Simulation summary

Task: estimate the rVV10 result for SnHfS2Se2 (Cm, monoclinic) (-4.5% uniaxial strain along [001]) (remark: without LO-TO splitting).
Answer: ω_max(Γ) 306 cm⁻¹

Task: estimate the HSE06 result for Cu4AuEr (F-43m, cubic) (-1.2% biaxial strain in the (001) plane).
Answer: density of electronic states g(E) within roughly 0.2 eV on either side of the Fermi level 0.401 states/eV per atom, DOS spin polarization near EF -17.30 % and max. atomic spin moment ms 3.066 Bohr magnetons